Calculated properties

the gas-phase reaction AlMe2(OCH2CF3) → AlMe2 + OCH2CF3 by a collision-limit estimate on ωB97M(2)//PBE0-D3(BJ) (remark: not checked against measurements) -> log10 of an upper bound on the high-pressure rate constant in s⁻¹ at 200 °C -37.1, log10 of an upper bound on the high-pressure rate constant in s⁻¹ at 300 °C -27.2, log10 of an upper bound on the high-pressure rate constant in s⁻¹ at 400 °C -20.3